Crystal & Functional & Remark & Result \\
\hline
Se$_{65}$Te$_{28}$As$_{7}$ glass & r2SCAN+rVV10 & a learned potential made the glass & specific heat capacity in the harmonic approximation at 100 K 0.208 kJ/(kg K); specific heat capacity in the harmonic approximation at 150 K 0.237 kJ/(kg K); specific heat capacity in the harmonic approximation at 200 K 0.250 kJ/(kg K); specific heat capacity in the harmonic approximation at 250 K 0.257 kJ/(kg K); specific heat capacity in the harmonic approximation at 300 K 0.261 kJ/(kg K); specific heat capacity in the harmonic approximation at 400 K 0.265 kJ/(kg K) \\
Se$_{43}$Ge$_{38}$As$_{19}$ glass & r2SCAN+rVV10 & a learned potential made the glass & specific heat capacity in the harmonic approximation at 500 K 0.323 kJ/(kg K); specific heat capacity in the harmonic approximation at 600 K 0.325 kJ/(kg K) \\
Al$_{2}$O$_{3}$-Nb$_{2}$O$_{5}$-TiO$_{2}$ glass (30.4 mol% Nb$_{2}$O$_{5}$ and 26.1 mol% TiO$_{2}$, balance Al$_{2}$O$_{3}$) & r2SCAN+rVV10 & a learned potential made the glass & specific heat capacity in the harmonic approximation at 500 K 0.744 kJ/(kg K); specific heat capacity in the harmonic approximation at 600 K 0.777 kJ/(kg K) \\
Se$_{52}$Ge$_{22}$Si$_{14}$Te$_{12}$ glass & r2SCAN+rVV10 & a learned potential made the glass & specific heat capacity in the harmonic approximation at 500 K 0.317 kJ/(kg K); specific heat capacity in the harmonic approximation at 600 K 0.320 kJ/(kg K) \\
amorphous Si64N36 at 2.281 g/cm³ & r2SCAN+rVV10 & a learned potential made the glass & specific heat capacity in the harmonic approximation at 100 K 0.228 kJ/(kg K); specific heat capacity in the harmonic approximation at 150 K 0.394 kJ/(kg K); specific heat capacity in the harmonic approximation at 200 K 0.530 kJ/(kg K); specific heat capacity in the harmonic approximation at 250 K 0.639 kJ/(kg K); specific heat capacity in the harmonic approximation at 300 K 0.724 kJ/(kg K); specific heat capacity in the harmonic approximation at 400 K 0.840 kJ/(kg K) \\
amorphous C55Si27N11H7 at 2.098 g/cm³ & r2SCAN+rVV10 & a learned potential made the glass & specific heat capacity in the harmonic approximation at 500 K 1.12 kJ/(kg K); specific heat capacity in the harmonic approximation at 600 K 1.22 kJ/(kg K) \\
amorphous Ge13Sn13Si11Te63 & r2SCAN+rVV10 & a learned potential made the glass & specific heat capacity in the harmonic approximation at 100 K 0.177 kJ/(kg K); specific heat capacity in the harmonic approximation at 150 K 0.200 kJ/(kg K); specific heat capacity in the harmonic approximation at 200 K 0.211 kJ/(kg K); specific heat capacity in the harmonic approximation at 250 K 0.217 kJ/(kg K); specific heat capacity in the harmonic approximation at 300 K 0.221 kJ/(kg K); specific heat capacity in the harmonic approximation at 400 K 0.225 kJ/(kg K) \\
non-crystalline Fe$_{65}$P$_{21}$Zr$_{8}$Ga$_{6}$ & r2SCAN & a learned potential made the glass & specific heat capacity in the harmonic approximation at 500 K 0.442 kJ/(kg K); specific heat capacity in the harmonic approximation at 600 K 0.446 kJ/(kg K) \\
As$_{39}$Te$_{33}$Se$_{28}$ glass & r2SCAN+rVV10 & a learned potential made the glass & specific heat capacity in the harmonic approximation at 500 K 0.263 kJ/(kg K); specific heat capacity in the harmonic approximation at 600 K 0.264 kJ/(kg K) \\
non-crystalline Cu$_{67}$W$_{33}$ & r2SCAN & a learned potential made the glass; the alloy has partly unmixed; some cells are partly ordered & specific heat capacity in the harmonic approximation at 100 K 0.160 kJ/(kg K); specific heat capacity in the harmonic approximation at 150 K 0.198 kJ/(kg K); specific heat capacity in the harmonic approximation at 200 K 0.215 kJ/(kg K); specific heat capacity in the harmonic approximation at 250 K 0.224 kJ/(kg K); specific heat capacity in the harmonic approximation at 300 K 0.229 kJ/(kg K); specific heat capacity in the harmonic approximation at 400 K 0.234 kJ/(kg K) \\
amorphous La40Sr36Zr24 oxide & r2SCAN+rVV10 & a learned potential made the glass & specific heat capacity in the harmonic approximation at 500 K 0.430 kJ/(kg K); specific heat capacity in the harmonic approximation at 600 K 0.439 kJ/(kg K) \\
Sb$_{57}$S$_{43}$ glass & r2SCAN+rVV10 & a learned potential made the glass & specific heat capacity in the harmonic approximation at 100 K 0.205 kJ/(kg K); specific heat capacity in the harmonic approximation at 150 K 0.245 kJ/(kg K); specific heat capacity in the harmonic approximation at 200 K 0.265 kJ/(kg K); specific heat capacity in the harmonic approximation at 250 K 0.277 kJ/(kg K); specific heat capacity in the harmonic approximation at 300 K 0.283 kJ/(kg K); specific heat capacity in the harmonic approximation at 400 K 0.290 kJ/(kg K) \\
amorphous Co44Fe33B23 & r2SCAN & a learned potential made the glass & specific heat capacity in the harmonic approximation at 500 K 0.502 kJ/(kg K); specific heat capacity in the harmonic approximation at 600 K 0.511 kJ/(kg K) \\
amorphous Si62B31Al7 oxynitride with 62% N & r2SCAN+rVV10 & a learned potential made the glass & specific heat capacity in the harmonic approximation at 100 K 0.204 kJ/(kg K); specific heat capacity in the harmonic approximation at 150 K 0.361 kJ/(kg K); specific heat capacity in the harmonic approximation at 200 K 0.505 kJ/(kg K); specific heat capacity in the harmonic approximation at 250 K 0.632 kJ/(kg K); specific heat capacity in the harmonic approximation at 300 K 0.743 kJ/(kg K); specific heat capacity in the harmonic approximation at 400 K 0.914 kJ/(kg K) \\
amorphous Si95H5 at 2.312 g/cm³ & r2SCAN+rVV10 & a learned potential made the glass & specific heat capacity in the harmonic approximation at 100 K 0.299 kJ/(kg K); specific heat capacity in the harmonic approximation at 150 K 0.465 kJ/(kg K); specific heat capacity in the harmonic approximation at 200 K 0.589 kJ/(kg K); specific heat capacity in the harmonic approximation at 250 K 0.676 kJ/(kg K); specific heat capacity in the harmonic approximation at 300 K 0.735 kJ/(kg K); specific heat capacity in the harmonic approximation at 400 K 0.806 kJ/(kg K) \\
Al$_{2}$O$_{3}$-doped SiO$_{2}$ glass (20.5 mol% Al$_{2}$O$_{3}$) & r2SCAN+rVV10 & a learned potential made the glass & specific heat capacity in the harmonic approximation at 500 K 0.984 kJ/(kg K); specific heat capacity in the harmonic approximation at 600 K 1.05 kJ/(kg K) \\